Calculated properties

crystal & case & theory & remark & initial-state O 1s core-level binding energy shift relative to the O average in the defect-free film [eV] & O 1s BE shift (initial state only, same atom, defective minus pristine) [eV] \\
\hline
non-crystalline InGaZnO₄ & O atom (bonded to 1 In, 1 Ga and 1 Zn; 3.51 Å from the defect) at an O vacancy (charge 0; the missing O was bonded to 3 In and 1 Zn; nearest metals In at 1.5 Å, In at 2.0 Å, In at 2.4 Å, Zn at 2.5 Å and Zn at 3.1 Å) & r2SCAN meta-GGA & not checked against measurements; a learned potential made the glass; with the core hole its sign may differ & -0.52 & -0.13 \\